Calculated properties

Calculations on Fe4CaRbAs4 in P4/mmm with DFT (r2SCAN) yield a G of 23.8 GPa, a Young's modulus of 61.0 GPa, a transverse contraction ratio of 0.28, a ρ of 5.23 g/cm³, a bulk modulus under hydrostatic loading of 46.2 GPa and a universal anisotropy index A^U of 0.55.
With DFT (r2SCAN), we obtain for Pt8Pd2Ru in C2/m a G of 76.7 GPa, a Young's modulus of 208 GPa, a transverse contraction ratio of 0.35, a ρ of 18.7 g/cm³, a bulk modulus under hydrostatic loading of 237 GPa and a universal anisotropy index A^U of 0.49.
Calculations on AlIrNiMn in F-43m with DFT (r2SCAN) yield a G of 92.3 GPa, a Young's modulus of 240 GPa, a transverse contraction ratio of 0.30, a ρ of 10.6 g/cm³, a bulk modulus under hydrostatic loading of 200 GPa and a universal anisotropy index A^U of 1.1.
Calculations on Sn3Zr5 in P6_3/mcm with DFT (r2SCAN) yield a G of 58.6 GPa, a Young's modulus of 150 GPa, a transverse contraction ratio of 0.28, a ρ of 7.40 g/cm³, a bulk modulus under hydrostatic loading of 110 GPa and a universal anisotropy index A^U of 0.26.